Simulation summary

an O vacancy in amorphous InGaZnO4 of low density (5.53 g/cm³), 168-atom sample no. 2 / DD-PBE0 + transition-state theory with r2SCAN prefactors (remark: a learned potential made the glass; not checked against measurements) / log10 D (cm²/s) at 100 °C, E_F at the CBM, with trapping in charge state 0 -31.8 / log10 D (cm²/s) at 200 °C, E_F at the CBM, with trapping in charge state 0 -25.1 / log10 D (cm²/s) at 300 °C, E_F at the CBM, with trapping in charge state 0 -20.7 / log10 D (cm²/s) at 400 °C, E_F at the CBM, with trapping in charge state 0 -17.7